First-principles data

An Arᵢ center in B1 lead selenide was studied in r2SCAN+rVV10, where its argon Bader net charge at a total defect charge of 0 equals -0.11 e.

Within r²SCAN, an Arᵢ center in zinc-blende ZnSe is found to have an argon Bader net charge at a total defect charge of +2 of -0.04 e and an argon Bader net charge at a total defect charge of 0 of -0.12 e.

An Arᵢ center in rhombohedral bismuth selenide was studied in r2SCAN+rVV10 (remark: the guest may have taken a host atom's site), where its argon Bader net charge at a total defect charge of +2 equals -0.04 e.